Simulation summary

crystal & space group & case & method & remark & result & measured \\
\hline
tetragonal NbCrN & P4/nmm, #129 & +3% [100]/[001] shear strain & SevenNet-0 (machine-learned potential) & - & lowest optical phonon at the zone centre (negative if imaginary) 79.14 cm⁻¹ & - \\
orthorhombic BaPbHf$_2$O$_6$ & Imm2, #44 & - & MS-B86bl & - & calculated band gap 3.84 eV & - \\
In2GaAl2P5 & I-4m2 & - & PET-OMAD-S (machine-learned potential) & - & elastic constant C44 46.38 GPa; Poisson's ratio (Hill average) 0.293; Vickers hardness (empirical estimate) 5.374 GPa; longitudinal speed of sound in a polycrystal 5.665 km/s; transverse speed of sound in a polycrystal 3.063 km/s; elastic Debye temperature 361.9 K & - \\
Ag4LaY & F-43m & - & DFT (PBEsol) & - & density of states within about 0.2 eV of the Fermi level 1.038 states/eV per atom; shear modulus (Hill average) 23.30 GPa; Young's modulus (Hill average) 63.76 GPa; elastic constant C11 114.1 GPa; elastic constant C12 64.26 GPa; elastic constant C44 22.28 GPa & - \\
InAuO2 & P63/mmc & - & DFT (PBEsol) & - & volume 14.6 Å³ per atom & - \\
monoclinic Al$_3$PAsSb & Cm, #8 & - & r2SCAN meta-GGA & - & energy of formation -0.51 eV per atom & - \\
rhombohedral Pb$_2$MgSnTe$_4$ & R3m, #160 & -1% (11$\bar{2}$0) biaxial strain & DFT-LDA & - & volume 29.8 Å³ per atom & - \\
hexagonal Mo$_4$ZnC$_2$P & P$\bar{6}$m2, #187 & - & r2SCAN+SOC & - & energy of formation -0.15 eV per atom & - \\
orthorhombic SrMgC$_4$ & Cmmm, #65 & - & HSE12 & - & calculated smallest direct gap 4.174 eV & - \\
monoclinic Ca$_2$ZnO$_3$ & Cc, #9 & - & LMBJ & doubtful & hole mass (harmonic mean over directions) 4.687 m_e & - \\
beta-beryllium oxide & - & +1.2% (100) biaxial strain & TASK & - & calculated band gap 9.39 eV & unstrained BeO (P63mc): band gap = 10.4 eV \\
Ge3SiC4 & Pm & - & optB88-vdW & - & energy of formation 0.81 eV per atom & - \\
rhombohedral Ta$_2$RuAl$_3$ & R$\bar{3}$m, #166 & - & DFT-LDA & - & density of states within about 0.2 eV of the Fermi level 0.764 states/eV per atom & - \\
ZnCd3Te4 & Amm2 & - & PET-OMat-S (machine-learned potential) & - & mean lattice thermal conductivity at 300 K 3.885 W/(m K); mean lattice thermal conductivity at 300 K with a single isotope of each element 3.947 W/(m K) & - \\
rhombohedral AuSn$_2$ & R$\bar{3}$m, #166 & +2.25% [11$\bar{2}$0]/[0001] shear strain & SOGGA & - & lowest optical phonon at the zone centre (negative if imaginary) 102.9 cm⁻¹ & - \\
cubic TiVW$_2$ & F$\bar{4}$3m, #216 & - & DFT-LDA & - & density of states within about 0.2 eV of the Fermi level 1.228 states/eV per atom; mean Fermi velocity 4.716 10⁵ m/s & - \\
wurtzite beryllium selenide & P6$_3$mc, #186 & - & r2SCAN meta-GGA & - & highest zone-centre vibration of the computed cell 563.4 cm⁻¹ & - \\
rhombohedral BaCaCuGe & R3m, #160 & - & r2SCAN meta-GGA & - & energy of formation -0.40 eV per atom & - \\
AgCuAl6 & Fm-3m & - & HSE06 hybrid DFT & - & volume 16.0 Å³ per atom & - \\
MgIn2SnS4 & I-42m & - & PET-OMAD-S (machine-learned potential) & - & highest zone-centre vibration of the computed cell 365.5 cm⁻¹ & - \\
tetragonal CuInSb & P4/nmm, #129 & lattice fixed to that of AuInSb & OFR2 & - & calculated band gap 0.00 eV & - \\
orthorhombic Y$_2$ZrScP$_2$ & Immm, #71 & - & PET-OMAD-S (machine-learned potential) & - & shear modulus (Hill average) 53.45 GPa; Young's modulus (Hill average) 134.0 GPa; Poisson's ratio (Hill average) 0.254; longitudinal speed of sound in a polycrystal 5.592 km/s; transverse speed of sound in a polycrystal 3.213 km/s; elastic Debye temperature 390.8 K & - \\
Ta3Nb3As3Sb2P & C2 & - & PET-OMat-S (machine-learned potential) & - & transverse speed of sound in a polycrystal 2.855 km/s; elastic Debye temperature 356.7 K & - \\
monoclinic Ag$_3$NbS$_2$TeSe & Cm, #8 & - & r2SCAN+D3(BJ)-ATM & - & mean electronic relative permittivity 5.429; long-wavelength refractive index (mean over directions) 2.330 & - \\
rhombohedral PdNiF$_6$ & R$\bar{3}$, #148 & - & MN15-L & - & net moment 0.25 μB per atom & saturation moment per atom = 0.177 μB (LiSbF6 type, 4.2 K, magnetization vs 1/H) \\
tetragonal V$_2$Al$_3$ & P4/m, #83 & lattice fixed to that of Ti$_2$Al$_3$ & DFT (PBEsol) & - & resistivity from phonons at 300 K (in the basal plane) 71.99 μΩ cm; resistivity from phonons at 300 K (along c) 52.57 μΩ cm; electron-phonon coupling constant λ 0.528; electrons' mean free path at 300 K 2.481 nm & - \\
TiVP & Pmmn & - & MACE-MPA-0 (machine-learned potential) & doubtful & shear modulus (Hill average) 113.8 GPa; Young's modulus (Hill average) 289.4 GPa; elastic constant C11 296.7 GPa; elastic constant C12 187.2 GPa; elastic constant C13 122.2 GPa; elastic constant C33 456.3 GPa & - \\
ZnGa2STeSe2 & P1, No. 1 & - & PET-OMat-S (machine-learned potential) & - & bulk modulus 36 GPa & - \\
PtAg5 & Cmmm & - & AM05 & - & density of states within about 0.2 eV of the Fermi level 0.272 states/eV per atom & - \\
orthorhombic W$_2$MoC$_2$Si & Amm2, #38 & - & DFT (PBEsol) & without LO-TO splitting & top optical phonon 650 cm⁻¹ & - \\
orthorhombic As4MoTa2W & Amm2 & keeping the Ta2WMoP4 lattice & DFT-LDA & - & density of states within about 0.2 eV of the Fermi level 0.376 states/eV per atom & - \\
monoclinic HfZr$_2$TiO$_8$ & Pm, #6 & +2% (001) biaxial strain & r2SCAN meta-GGA & - & longest distance from O to its first shell of neighbours 2.146 Å; strain normal to the (001) plane -3.139 % & - \\